Computed values

At the r2SCAN meta-GGA level, an O atom (bonded to 3 Ga; 2.63 Å from the defect) at an O vacancy with one H 3.6 Å away (charge -1; as H on metal; the missing O was bonded to 2 Ga and 1 Zn; the metals nearest to the vacant site are Ga at 1.5 Å, Ga at 1.6 Å, Zn at 2.1 Å, Ga at 3.2 Å and Ga at 3.2 Å) in amorphous Ga-Zn-O with Ga:Zn = 2:1 (remark: not checked against measurements; a learned potential made the glass; metals trap two of the electrons; includes a lasting rearrangement of the glass; without the cell's charged background, about 0.2 eV higher per unit of positive charge; with the core hole its sign may differ) shows an initial-state O 1s binding-energy shift (relative to its element's mean in the defect-free film) of 0.30 eV and an initial-state O 1s binding-energy shift (relative to the same atom without the defect) of -0.06 eV.